First-principles data

Within vdW-DF3-opt2, the neutral copper vacancy in Sc$_8$PdCu$_2$ (space group C2/m) (33-atom host supercell, chemical potentials taken from the elemental phases) (remark: doubtful: it includes the strain energy of another functional's geometry) is found to have a defect formation energy of 1.36 eV.

Neutral antisite lanthanum on the strontium sublattice (site 1 of 2) in Sr$_2$LaInTe$_4$ (space group P2/m) (32-atom host supercell, chemical potentials taken from the elemental phases) was studied in MACE-MPA-0+D3(BJ) (machine-learned potential), where its defect formation energy equals 0.10 eV.

A neutral vacancy on the Cl sublattice (V_Cl) in RbScGeCl₆ (space group P312) (27-atom cell, from the pure elements) was studied in r²SCAN, where its defect formation energy equals 3.24 eV.

Within optB88-vdW, neutral antisite tellurium on the boron sublattice in Hf$_2$BTe (space group R$\bar{3}$m) (28-atom host supercell, chemical potentials taken from the elemental phases) (remark: doubtful: it includes the strain energy of another functional's geometry) is found to have a defect formation energy of 1.87 eV.

A neutral Ge interstitial in SnGeSe4 (space group Pc) (36-atom cell, from the pure elements) was studied in r²SCAN, where its defect formation energy equals 1.37 eV.

The neutral aluminum vacancy in aluminum selenide (space group I4$_1$md) (aluminum-rich, 30 atoms/cell) was studied in MS1 (remark: doubtful: it includes the strain energy of another functional's geometry), where its defect formation energy equals 3.61 eV.

Neutral antisite lanthanum on the thallium sublattice (site 1 of 2) in LaYTl$_2$S$_4$ (space group P2/m) (32-atom host supercell, chemical potentials taken from the elemental phases) was studied in PET-OMat-S (machine-learned potential), where its defect formation energy equals -1.19 eV.

Within MACE-MPA-0 (machine-learned potential), a neutral potassium self-interstitial in KAgC$_2$ (space group P4/mmm) (32-atom host supercell, chemical potentials taken from the elemental phases) is found to have a defect formation energy of -0.51 eV.

Within GGA-PBEsol, neutral antisite gallium on the iron sublattice (site 1 of 2) in Fe$_3$Co$_8$Ga$_5$ (space group R$\bar{3}$m) (48-atom host supercell, chemical potentials taken from the elemental phases) is found to have a defect formation energy of -0.20 eV.

Neutral antisite molybdenum on the cobalt sublattice (site 2 of 2) in MoRu$_4$Co$_3$ (space group Cmm2) (32-atom host supercell, chemical potentials taken from the elemental phases) was studied in GGA-PBEsol, where its defect formation energy equals -0.54 eV.

Within GGA-PBEsol, neutral antisite tin on the arsenic sublattice (site 1 of 2) in Sn$_4$As$_3$S (space group Cmmm) (32-atom host supercell, chemical potentials taken from the elemental phases) is found to have a defect formation energy of 0.69 eV.

Within PET-MAD-S 1.6 (machine-learned potential), a neutral fluorine self-interstitial in ZnNbF$_6$ (space group P312) (24-atom host supercell, chemical potentials taken from the elemental phases) is found to have a defect formation energy of -3.33 eV.

The neutral indium vacancy (site 1 of 5) in In$_5$AlN$_5$As (space group P1) (24-atom host supercell, chemical potentials taken from the elemental phases) was studied in HSE (remark: doubtful: it includes the strain energy of another functional's geometry), where its defect formation energy equals 2.09 eV.

Within MACE-MPA-0 (machine-learned potential), a neutral Sb interstitial in In3AlP3Sb (space group Pm) (32-atom cell, from the pure elements) is found to have a defect formation energy of 2.39 eV.

Within PET-OMAD-S+D3(BJ) (machine-learned potential), the neutral indium vacancy in CuInHfSe$_4$ (space group Imma) (28-atom host supercell, chemical potentials taken from the elemental phases) is found to have a defect formation energy of 3.07 eV.

Within GGA-PBEsol, the neutral tin vacancy (site 3 of 3) in La$_2$Ag$_3$CuSn$_4$ (space group P$\bar{4}$m2) (30-atom host supercell, chemical potentials taken from the elemental phases) is found to have a defect formation energy of 1.53 eV.

The neutral phosphorus vacancy (site 2 of 8) in GaAl$_7$P$_8$ (space group P3m1) (48-atom host supercell, chemical potentials taken from the elemental phases) was studied in r²SCAN, where its defect formation energy equals 4.59 eV.

Within GGA-PBEsol, a neutral arsenic self-interstitial in La$_4$BiAs$_2$ (space group P2$_1$/m) (28-atom host supercell, chemical potentials taken from the elemental phases) is found to have a defect formation energy of -0.71 eV.

The neutral yttrium vacancy in Y$_4$Si$_3$ (space group I$\bar{4}$3d) (silicon-rich, 28 atoms/cell) was studied in GGA-PBEsol, where its defect formation energy equals 2.46 eV.

Within r²SCAN+D3(BJ)-ATM, neutral oxygen at an interstitial site in Ti$_8$PdSi$_2$Sb$_4$ (space group C2) (30-atom host supercell, chemical potentials taken from the elemental phases) is found to have a defect formation energy of -2.83 eV.

Within GGA-PBEsol, neutral hydrogen at an interstitial site in BaPtBiO$_6$ (space group P312) (27-atom host supercell, chemical potentials taken from the elemental phases) is found to have a defect formation energy of -1.64 eV.

The neutral hafnium vacancy (site 4 of 4) in Hf$_4$NbC$_2$N$_3$ (space group Cm) (30-atom host supercell, chemical potentials taken from the elemental phases) was studied in r²SCAN, where its defect formation energy equals 3.63 eV.

Within HSE, the neutral nitrogen vacancy (next to 3 Sc and 3 Ti) in Sc$_5$Ti$_3$N$_8$ (space group R$\bar{3}$m) (32-atom host supercell, chemical potentials taken from the elemental phases) (remark: doubtful: it includes the strain energy of another functional's geometry) is found to have a defect formation energy of 3.61 eV.

Neutral antisite germanium on the ruthenium sublattice in MgRuCoGe (space group F$\bar{4}$3m) (32-atom host supercell, chemical potentials taken from the elemental phases) was studied in PET-OMat-S (machine-learned potential), where its defect formation energy equals 1.25 eV.

The neutral thallium vacancy in Tl$_2$SeBr$_6$ (space group I4/m) (36-atom host supercell, chemical potentials taken from the elemental phases) was studied in LDA (remark: doubtful: it includes the strain energy of another functional's geometry), where its defect formation energy equals 2.59 eV.

A neutral tin self-interstitial in Sr$_5$Sn$_3$ (space group Fmmm) (tin-rich, 32 atoms/cell) was studied in BEEF-vdW (remark: doubtful: it includes the strain energy of another functional's geometry), where its defect formation energy equals 0.51 eV.

Within r²SCAN, the neutral platinum vacancy (next to 8 Pt and 4 Zn) in Pt$_6$ZnSb (space group P4/mmm) (32-atom host supercell, chemical potentials taken from the elemental phases) is found to have a defect formation energy of 1.50 eV.

The neutral lead vacancy in CaRuPb$_2$O$_6$ (space group P2$_1$/c) (40-atom host supercell, chemical potentials taken from the elemental phases) was studied in GGA-PBEsol, where its defect formation energy equals 2.60 eV.

Within r²SCAN, a neutral N interstitial in AgSb3 (space group R-3m) (52-atom cell, Sb-rich) is found to have a defect formation energy of 1.92 eV.

The neutral indium vacancy (site 5 of 6) in In$_6$GaTe$_4$Se$_3$ (space group Cm) (42-atom host supercell, chemical potentials taken from the elemental phases) was studied in GGA-PBEsol, where its defect formation energy equals 0.31 eV.

Within PET-OMat-S (machine-learned potential), the neutral carbon vacancy (site 1 of 2) in V$_5$Al$_2$C$_3$ (space group R$\bar{3}$m) (40-atom host supercell, chemical potentials taken from the elemental phases) is found to have a defect formation energy of 2.71 eV.

Within rev-vdW-DF2, a neutral Ta-on-Mo antisite in Ta2Mo (space group I4/mmm) (27-atom cell, Ta-rich) (remark: doubtful: it includes the strain energy of another functional's geometry) is found to have a defect formation energy of 0.18 eV.